ωB97X-D3(BJ) run on gas-phase oxidative addition Rh(acac)(cod) + CH4 → RhH(acac)(CH3)(cod), acac: acetylacetonate, cod: 1,5-cyclooctadiene (remark: a species has a lower, rearranged form) finished: Hirshfeld charge on Rh in the product = 0.42 e